Computed values

AM05 run on Ga4P3As (Pmm2) (remark: doubtful: it includes the strain energy of another functional's geometry) finished: E_f = -0.38 eV/atom
PBEsol run on Zr6PtBi2 (P-62m) finished: elastic stiffness constant C33 = 169.3 GPa, elastic stiffness constant C44 = 73.25 GPa, max. Γ phonon freq. (computed cell) = 216.1 cm^-1, Hill-averaged Poisson ratio = 0.286, polycrystalline P-wave velocity = 4.533 km s⁻¹, v_t (polycrystal) = 2.482 km s⁻¹
vdW-DF2 run on MgHfIrGa (F-43m) finished: atomic volume = 18.1 Å3/atom
PBEsol run on KVCl6 (R-3), with the lattice vectors of RbVCl6 finished: computed direct band gap = 0.970 eV
r²SCAN run on MnCo2CuN (P4/mmm) finished: lattice constant a = 3.727 Å, lattice parameter c = 3.889 Å, ρ = 7.696 g cm⁻³, average nearest-neighbour interatomic distance = 2.034 Å
PBEsol run on GaB3AsBi3 (Cm) finished: polycrystalline P-wave velocity = 4.307 km s⁻¹, v_t (polycrystal) = 2.594 km s⁻¹, Debye characteristic temperature from elastic data = 310.9 K
PET-OMAD-S (machine-learned potential) run on CuIn2PSe2 (I-4m2), at a pressure of 4 GPa finished: atomic volume = 23.2 Å3/atom
HISS run on titanium(IV) oxide(B), uniaxial [001] strain of +1% finished: computed direct band gap = 5.363 eV [experiment: unstrained TiO2 (anatase, I41/amd): smallest direct gap 3.5 eV]
LDA run on Fe2SiGe (P4/mmm) finished: min. optical phonon freq. at Γ (imag. as negative) = 195.0 cm^-1
PBEsol run on Sc2InAlN4 (P3m1) finished: atomic volume = 13.5 Å3/atom
HSE06+D3(BJ) run on TiPt2S2Se4 (P3m1), at a pressure of 1 GPa finished: density of states within about 0.2 eV of the Fermi energy = 0.130 states/eV per atom
r²SCAN run on IrRh3Cu (Cm) finished: atomic volume = 13.4 Å3/atom
rSCAN run on Hf2NbZn (P4/mmm) finished: computed energy gap = 0.00 eV
PBEsol run on Ba4PtP (P2/m) finished: min. optical phonon freq. at Γ (imag. as negative) = 44.90 cm^-1
SCAN+rVV10 run on Mo2RhCo (Pmmm), under uniaxial strain of +3.6% in the [001] direction, other dimensions fixed finished: density of states within about 0.2 eV of the Fermi energy = 0.585 states/eV per atom, average Fermi velocity = 4.864 10⁵ m/s
r2SCAN+rVV10 run on Ta2Nb2Ru (I4/mmm) finished: density of states within about 0.4 eV of the Fermi energy = 0.587 states/eV per atom